When Ru2IrNiSi8 (R3m) is calculated with SevenNet-l3i5 (machine-learned potential), the E_form is -0.42 eV atom⁻¹. We ran optB88-vdW on tetragonal Mo5Si3 (I4/mcm) (remark: doubtful: it includes the strain energy of another functional's geometry) and found that its E_form is -0.16 eV atom⁻¹. In experiments on it, the formation enthalpy is -285 kJ/mol (298 K). When Pb3O2S (P-3m1) is calculated with DFT-r2SCAN (remark: doubtful: it includes the strain energy of another functional's geometry), the E_form is -0.93 eV atom⁻¹. We ran DFT-PBEsol on LaRu3As2 (P6/mmm) and found that its E_form is -0.51 eV atom⁻¹. We ran DFT (LDA) on rock-salt HfN (Fm-3m) (remark: doubtful: it includes the strain energy of another functional's geometry) and found that its E_form is -2.17 eV atom⁻¹. Experimentally, HfN (Fm-3m) has a formation enthalpy of -374 kJ/mol (298 K). When VHfSi2 (Pmmm) is calculated with PET-MAD-S 1.6 (machine-learned potential), the E_form is -0.29 eV atom⁻¹. When BaGe (Cmcm) is calculated with DFT-r2SCAN, the E_form is -0.69 eV atom⁻¹. When HfZrN2 (P4/mmm) is calculated with DFT-PBEsol, the E_form is -1.97 eV atom⁻¹.